Computed values

When Sb_4 cluster on Si(100)-(2×1) with H on both dimer atoms, one apiece (most stable configuration found, no reaction with the surface) is calculated with GGA-PBEsol (remark: the same calculation in r2SCAN+rVV10 missed its lab check; a much lower form may have been missed; rests on an intact structure that is metastable against reacting with the surface; the flat form isn't level), the Eb/n relative to isolated adatoms (positive = attractive) is 1.80 eV, the E_detach (one atom to an isolated adatom) is 3.30 eV and the fragmentation energy into adsorbed clusters of 2 and 2 atoms is 3.20 eV.
We ran HSE06 on r2SCAN geometries on a Ga atom (bonded to 4 O; 2.77 Å from the defect) at an O vacancy holding two H (charge +2; as one H on metal and a hydroxyl; the missing O was bonded to 2 In and 2 Ga; nearest metals Ga at 2.0 Å, In at 2.3 Å, Ga at 2.3 Å, In at 3.0 Å and In at 3.3 Å) in amorphous In-Ga oxide (In:Ga = 1:1) (remark: such values missed their lab check; a learned potential made the glass) and found that its ⁷¹Ga NMR quadrupolar coupling parameter C_Q is 24.2 MHz.
When the Ge-Ge pair (Ge_Al–Ge_Al) in alpha-alumina (charge +1, spin 1/2, about C3 symmetry, nucleus: O with 2 Al at 1.85 to 1.88 Å and 1 Ge at 1.93 Å, 2.25 Å from the atom with the most spin, mean of 3 alike) is calculated with HSE06 hybrid DFT (remark: this charge is never the stable one), the ¹⁷O principal hyperfine coupling constant (smallest in magnitude) is -46.6 MHz, the ¹⁷O principal hyperfine coupling constant (middle by magnitude) is -46.9 MHz, the ¹⁷O A-tensor eigenvalue of largest magnitude is -80.1 MHz and the A_iso^core(¹⁷O) is 8.32 MHz.
We ran rev-vdW-DF2//r2SCAN+rVV10 on EtSH adsorbed on α-quartz SiO2(0001) with 9.7 F per nm² (coverage 0.70 per nm², intact) (remark: not checked against measurements) and found that its energy of adsorption, negative when adsorption is favorable is -0.24 eV.